At the MACE-MPA-0 (machine-learned potential) level, Hf2PbSrO6 (I-42m) shows a V/N of 14.1 Å3/atom.
According to DFT (PBEsol), TiHfPb2O6 (I4mm) (P = 5 GPa) (remark: doubtful) has a me* of 0.80 mₑ.